Simulation summary

diamond cubic Si (space group Fd-3m, cubic), Au on a lattice site neighboring a Li interstitial, net spin 2 μB at charge 0 and 1 μB at charge -1 | r2SCAN meta-GGA (remark: the spin is unsure) | offset ΔQ of the potential energy curve minima for charge states 0 and -1 1.30 amu^½ Å | maximum ionic displacement between the 0 and -1 charge states 0.08 Å
the reaction CH3CH(CH3)OH* → CH3C(CH3)OH* + H* on Ir(111) precovered with 1.9 (EtCp) per nm², 1.61 nm² cell | r2SCAN+rVV10//rev-vdW-DF2 (remark: the same calculation in rev-vdW-DF2 missed its lab check on clean surfaces' barriers; it binds differently on the clean surface; the clean surface's cell may differ in width) | transition-state energy relative to that on the clean surface, both referenced to the gas phase 0.20 eV
the reaction Pt(MeCp)(CH3)3(g) + 13 O2(g) → Pt(s) + 9 CO2(g) + 8 H2O(g) | ωB97M(2) with measured sublimation enthalpies (remark: the same calculation in ωB97M-V missed its lab check) | ΔH(298 K) of reaction -57.46 eV
α-cristobalite SiO2(101) with 4.9 single silanols per nm², C atom (in a molecule with no bond to the surface; bonded to H, 2 C and Zr; one of 5 alike) of intact adsorbed ZrCp(NMe2)3, coverage 0.61 per nm² | HSE06 ΔSCF on r2SCAN+rVV10 geometries (remark: its lab check passed, but had no case like this; at best metastable, as a reacted form is lower) | C 1s binding energy (referenced to the vacuum level of the adsorbate-free surface, calibrated to one measured line) 290.37 eV
third saddle point in the aqueous-phase reaction of HF2⁻ with the Si-Si bond of SiH2(SiH3)-SiH3 (Si cluster model), 2 further explicit waters, etchant at 1 mol/L, associative path; at this point: Si-O forms and 2 H transfers | ωB97M-V/SMD//B3LYP-D4 | IAO charge on the central Si atom 0.89 e | partial charge on the leaving silicon from intrinsic atomic orbital analysis -0.16 e | Wiberg index of the developing Si···O bond 0.15
first transition state for cleavage of the Si–N bond in the SiCN cluster model SiF3-N(CH3)SiH3 by OH⁻ in aqueous solution, 3 further explicit waters, etchant at 1 mol/L, associative path; at this point: Si-O forms and H transfer | ωB97M-V/SMD//B3LYP-D4 | WBI(Si–N_leaving) 0.82 | IAO charge on the central Si atom 2.03 e | partial charge on the leaving nitrogen from intrinsic atomic orbital analysis -1.05 e | Wiberg index of the developing Si···O bond 0.12
aqueous cleavage of the Si-O bond of Si(OH)2-O in the ring Si(OH)2O(SiH2O)2 (a cluster model of strained SiO2) by HF2⁻ with NH4⁺, 3 further explicit waters, etchant at 1 mol/L, its parts already together, associative path | ωB97M-V/C-PCM//B3LYP-D4 (remark: this method missed its lab check) | maximum Gibbs energy rise from the reactants or any minimum to a later transition state at 25 °C 59.8 kJ mol⁻¹ | log10 of the Eyring rate constant per bond (s⁻¹) at 25 °C and 1 M preassociated etchant 2.3
first intermediate in the aqueous cleavage of the Ge-Ge bond of Ge(GeH3)(OH)F-GeH3 (a cluster model of germanium) by OH⁻, 3 further explicit waters, etchant at 1 mol/L, associative path; at this point: adduct | ωB97M-V/SMD//B3LYP-D4 | Wiberg bond order between the central Ge and the leaving Ge 0.93 | IAO charge on the central Ge atom 0.94 e | partial charge on the leaving germanium from intrinsic atomic orbital analysis 0.26 e
bare (110)-oriented tungsten surface, O atom (in C4H10O2P; bonded to P, and to W of the surface; accepting an H bond from O) of reacted BuPO3H2 (split into C4H10O2P (on W) and OH (on W)), coverage 0.67 per nm² | r2SCAN ΔSCF on r2SCAN+rVV10 geometries (remark: its lab check passed, but had no case like this; other products may be lower) | O 1s core-level binding energy (CLBE, Fermi-level reference, aligned to one measured peak) 530.93 eV
reactant complex of the gas-phase oxidative addition Ir(MeCp) + HBr → IrH(MeCp)Br, triplet | ωB97X-D3(BJ) | ΔS(298 K, 1 bar) relative to separated reactants -136.0 J/(mol K) | sum of Hirshfeld charges on the atoms of the first reactant -0.21 e | net spin population (α − β) on the first reactant moiety 1.91
interstitial oxygen near the interface between amorphous Al2O3 and the underlying amorphous InGa3Zn2O8, 0.2 Å into the amorphous InGa3Zn2O8 from interface 1, bonded to 1 O at charge +2, bonded to 2 Ga + 2 Zn at charge -2 | HSE06 hybrid DFT (remark: one site in one model; its depth differs with its charge; this method missed its lab check) | isotropic 17O hyperfine parameter at the most spin-polarized atom in charge state -1 -82.3 MHz
bimolecular gas-phase abstraction step SiCl3 + WBr5 → SiBrCl3 + WBr4 | collision theory for hard spheres 5 Å across (remark: not checked against measurements; no saddle was found, and the real rate may be far lower) | base-10 logarithm of an upper limit to the limiting high-pressure rate constant k_∞ in cm³ molecule⁻¹ s⁻¹ at 100 °C -9.7 | base-10 logarithm of an upper limit to the limiting high-pressure rate constant k_∞ in cm³ molecule⁻¹ s⁻¹ at 200 °C -9.6 | base-10 logarithm of an upper limit to the limiting high-pressure rate constant k_∞ in cm³ molecule⁻¹ s⁻¹ at 300 °C -9.6 | base-10 logarithm of an upper limit to the limiting high-pressure rate constant k_∞ in cm³ molecule⁻¹ s⁻¹ at 400 °C -9.5